Computed values

## zinc molybdenum oxide ZnMoO4 (space group C2/c)
MACE-MPA-0 (machine-learned potential) results
shear modulus (Hill average): 31.20 GPa
Young's modulus (Hill average): 82.37 GPa
highest zone-centre vibration of the computed cell: 847.5 cm⁻¹
Poisson's ratio (Hill average): 0.320
longitudinal speed of sound in a polycrystal: 4.793 km/s
transverse speed of sound in a polycrystal: 2.466 km/s

## scandium palladium germanide ScPd7Ge2, (100)-oriented film, about 8 Å thick (on the ordered crystal's own axes), with Ni for the outermost Pd
PBEsol results
mean distance to the nearest neighbour: 2.434 Å
height between the outermost atoms: 6.770 Å

## palladium silver telluride Pd4Ag3Te (space group I4/mmm), neutral Te vacancy defect (VTe), 32-atom cell, from the pure elements
BEEF-vdW results
remark: doubtful: it includes the strain energy of another functional's geometry
formation energy: 1.41 eV

## Cr2CoB2 (space group P4/mbm), (101) surface, 5.2 Å film
SevenNet-l3i5 (machine-learned potential) results
surface energy: 3.86 J/m2

## titanium nickel silicide TiNi2Si3 (space group I4/mmm)
PBEsol results
lowest optical phonon at the zone centre (negative if imaginary): 98.29 cm⁻¹

## Cs2GeSb2 (space group C2/c), Ge-site Pb (PbGe), 1 in 6
HSE06 results
calculated widest gap near the Fermi level: 0.856 eV
calculated gap between filled and empty levels: 0.856 eV

## intermetallic HfNbMn2 (space group P4/mmm), Nb-site Zr (ZrNb), 1 in 8
r2SCAN results
substitution energy: 0.41 eV

## intermetallic MnPt2Sn4 (0001) (space group R-3m), 9.1 Å film
r2SCAN results
magnetic moment: 0.54 μB/atom

## Zn4STe3 (space group I-42m), S-site Cl (ClS), 1 in 4
HSE06 results
calculated widest gap near the Fermi level: 2.076 eV
calculated gap between filled and empty levels: 0.000 eV

## mercury zinc sulfide HgZnS2 (space group Pm), neutral S vacancy defect (VS) (site 6 of 6), 24-atom cell, from the pure elements
HSE06 results
remark: doubtful: it includes the strain energy of another functional's geometry
formation energy: 2.02 eV

## intermetallic Ru4Ni (001) (space group Immm), 6.5 Å film
HISS results
work function: 4.24 eV

## gallium aluminum sulfide GaAlS3 (space group Pnma)
vdW-DF2 results
calculated band gap: 2.77 eV

## yttrium scandium indium nitride Y3Sc2InN6 (space group Cm), Y-site La (LaY) (site 2 of 3), 1 in 6
HSE06 results
calculated widest gap near the Fermi level: 1.621 eV
calculated gap between filled and empty levels: 1.621 eV

## BaSrSeTe (11-20) (space group R3m), 11.6 Å film
r2SCAN results
ionization potential: 4.10 eV

## gadolinium ruthenium boride GdRu2B2 (space group Fddd)
r2SCAN results
volume: 14.4 Å³/atom

## Mg3BN3 (space group P63/mmc), Se substituting for B, 12.5% Se
WC results
net spin moment of the cell: 1 μB
largest spin moment on one atom: 0.320 μB

## scandium silicide Sc5Si3 (space group P63/mcm), Sc-site Rh (RhSc) (8-fold site), 1 in 20
PBEsol results
lattice constant a: 7.792 Å
lattice constant c: 5.645 Å
mean distance from the doped site to its 8 nearest neighbours: 2.659 Å
change in volume per atom: -2.699 %

## rock-salt TiC, Ti-site Rh (RhTi), 1 in 16
PBEsol results
substitution energy: 3.72 eV

## intermetallic MgTiPd (space group P4/nmm)
PBEsol results
remark: doubtful
density of states within about 0.4 eV of the Fermi level: 0.551 states/eV per atom

## intermetallic TaRh4Al5 (space group P4/mmm)
PBEsol results
bulk modulus: 200 GPa

## rock-salt YP (space group Fm-3m), S substituting for P, 1 in 16
LDA results
remark: doubtful: it includes the strain energy of another functional's geometry
substitution energy: -2.00 eV

## scandium bismuth sulfide ScBiS3 (space group P21/m)
PBEsol results
transverse speed of sound in a polycrystal: 1.932 km/s
elastic Debye temperature: 219.8 K

## intermetallic Ca3ZrPd4 (110) (space group P4/mmm), 7.2 Å film
HISS results
remark: doubtful: it includes the strain energy of another functional's geometry
surface energy: 0.85 J/m2

## titanium palladium silicide Ti2PdSi2 (space group P4/mbm), (100) slab, 6.2 Å film
r²SCAN+SOC results
remark: doubtful: it includes the strain energy of another functional's geometry
surface energy: 2.12 J/m2